Simulation summary

NaCl-type RbBr(110) slab, 4.8 Å thick film
functional: PBEsol
surface energy per unit area: 0.2 J/m²

S1 Se1 Sn3 Te1(112̄0) slab (No. 156), 4.2 Å thick film
functional: PBEsol
surface energy per unit area: 0.2 J/m²

Mo1 Re1 S2 Te2 (No. 44), Va_Te[0] defect (next to 1 Mo and 2 Re), periodic cell with 24 atoms
functional: PBEsol
N(E) within ~0.4 eV of E_F: 0.395 states/eV per atom

C4 Ti1 Zr3 (No. 221), Cl_C defect (next to 6 Zr), 1 out of 16
functional: r²SCAN
cell parameter a: 4.673 angstrom
average distance from the dopant site to its 6 nearest neighbors: 2.486 angstrom
change in average atomic volume: 2.476 %